Simulation summary

At the r2SCAN ΔSCF on HSE06 geometries level, a Si atom (bonded to 1 H at 1.48 Å and 3 Si at 2.31 to 2.35 Å; bonded to the added H; 2.0 Å into the Si from the interface) at N on Si's site with added H (charge 0; 3.5 Å into the Si from the interface) in a stack of SiO2 on Si(001) (remark: atoms' shifts narrowly missed their lab check; one small model of the interface; the frozen core made Si's shifts 12% too large in test molecules) shows a core-level Si 2p binding-energy shift (relative to the same atom without the defect) of -0.14 eV. According to r2SCAN ΔSCF, the C_Si–H_i center in Si (charge -1, atom: Si with 1 C at 1.96 Å and 3 Si at 2.34 to 2.41 Å, 2.0 Å from the defect) (remark: such values missed their lab check; one k-point can split like atoms by about 0.3 eV; the frozen core may make Si's shifts 10 to 20% too large) has a core-level Si 2p binding-energy shift (relative to the perfect crystal) of 0.22 eV, an initial-state part of the Si 2p shift (relative to the perfect crystal) of 0.18 eV and a final-state (screening) part of the Si 2p shift (relative to the perfect crystal) of 0.04 eV. According to HSE06 ΔSCF, a Si atom (bonded to 3 O at 1.66 to 1.76 Å and 2 C at 2.02 to 2.12 Å; bonded to the added C; 1.2 Å into the amorphous SiO2 from the interface at the C face (000-1) of 4H-SiC) at interstitial C (charge 0; 0.4 Å into the amorphous SiO2 from the interface at the C face (000-1) of 4H-SiC) in a stack of SiO2 on the {0001} faces of 4H-SiC (structural model 3) (remark: atoms' shifts narrowly missed their lab check; one small model of the interface; a lower structure may be missing; the frozen core made Si's shifts 12% too large in test molecules; not converged with the cell's size) has a core-level Si 2p binding-energy shift (relative to the same atom without the defect) of -0.14 eV.